Q: What does DFT-r2SCAN give for PbFe$_3$ (P6$_3$/mmc, #194) (with the lattice vectors of Fe$_3$Sn)?
A: The electronic density of states near the Fermi level (within about 0.2 eV) is 0.524 states/eV per atom, the spin polarization P close to the Fermi level is -32.54 % and the largest on-site spin moment is 2.717 Bohr magnetons.